Simulation summary

formula & system & method & remark & ²⁹Si Fermi contact term [MHz] & A$_{dip}$(²⁹Si) (A∥ = A$_{iso}$ + 2A_dip) [MHz] \\
\hline
Si (silicon) & Sc interstitial (Sc$_{i}$), charge +1, spin 1, about C3v symmetry, nucleus: Si with 4 Si at 2.35 to 2.36 Å, 4.53 Å from the atom with the most spin, mean of 6 alike & r2SCAN on HSE06 geometries & the ground state is unsure; the isotropic part lacks core polarization & -12.3 & -0.11 \\